Computed values

Compound  Case  Functional  Remark  Excess energy over a mechanical mixture of 0.5 perovskite SrTiO3 and 0.5 perovskite CaZrO3 [meV per formula unit]
a (111) superlattice of perovskite SrTiO3 and CaZrO3  1 and 1 cation planes in turn, stress-free  r²SCAN+rVV10  not checked against measurements  135.2